Simulation summary

| crystal | symmetry | system | theory | remark | calculated band-gap energy [eV] | experiment |
|---|---|---|---|---|---|---|
| orthorhombic GaAl3As3P | Pmm2, orthorhombic | - | PBEsol+D3(BJ) | - | 1.2 | - |
| CsRbBi2S4 | C2 | +3.6% shear strain between [100] and [010] | PBEsol | - | 1.7 | - |
| triclinic PdSe2Br6 | P-1, triclinic | at 1 GPa | M06-2X | - | 4.6 | - |
| cubic MoCu3 | Pm-3m, cubic | - | HSE06 | not the ground state | 0.0 | - |
| tetragonal ScGaAlN3 | I4mm, tetragonal | -1.6% uniaxial strain along [001] | PBE0 | - | 2.7 | - |
| tetragonal sodium oxide | P42/mnm, tetragonal | - | PBEsol | - | 1.0 | - |
| tetragonal cadmium germanium nitride | I-42d, tetragonal | +0.8% biaxial strain in the (001) plane | GLLB-SC | - | 1.6 | - |
| tetragonal Ta8Al | I4/mmm, tetragonal | - | HSE06 | - | 0.0 | - |
| Bi2O2Te | I4/mmm | - | HSE06 | - | 0.3 | - |
| CuAu-ordered CuAlSe2 | P-4m2 | +1.6% uniaxial strain along [110] | GW (G0W0 from HSE06) | - | 2.3 | unstrained CuAlSe2 (I-42d): band gap = 2.6 eV |
| trigonal HfZr2S3Se3 | P3m1, trigonal | - | r2SCAN+D3(BJ) | - | 0.9 | - |
| rhombohedral LaInSe2 | R-3m, rhombohedral | - | HSE06 | - | 1.3 | - |
| TlCdFI2 | P21/m | - | DD-PBE0 | - | 3.6 | - |
| orthorhombic BaO4I2 | Ccce, orthorhombic | - | SOGGA | - | 0.9 | - |
| Cd5S2Te3 | Imm2 | - | r2SCANh | - | 1.3 | - |
| tetragonal SnCd4Se5 | I-4, tetragonal | +2% biaxial strain in the (001) plane | B3LYP | - | 2.2 | - |
| orthorhombic Mo2VN3 | Amm2, orthorhombic | - | PBEsol+DMFT | - | 0.0 | - |
| trigonal SrMgIn2Zn2 | P-3m1, trigonal | on the lattice of SrMgAg2Zn2 | HSE03 | - | 0.0 | - |
| In4Al2NP5 | Pm | - | r²SCAN | doubtful: the gap is so narrow that the bands may be crossed or inverted | 0.1 | - |
| Zn3Cd2In2S8 | F222 | - | HSE06 | - | 2.3 | - |
| W4Al3 | I4/mmm | - | LDA | - | 0.0 | - |
| zinc telluride | - | +2.25% shear strain between [110] and [001] | WC | - | 1.1 | unstrained ZnTe (cubic, F-43m): band gap = 2.26 eV (300 K) |
| trigonal In2Ga2Sb3As | P3m1, trigonal | +3% biaxial strain in the (0001) plane, other dimensions held | HSE06 | - | 0.0 | - |
| CaRhNi | Imma | - | vdW-DF-cx | - | 0.0 | - |